r2SCAN predicts that hexagonal ZrNiSi in P-62m has an E_form of -0.9 eV atom⁻¹.

PBEsol predicts that monoclinic ordered ZnTe0.75Se0.25 in Cm has an E_form of -0.3 eV atom⁻¹.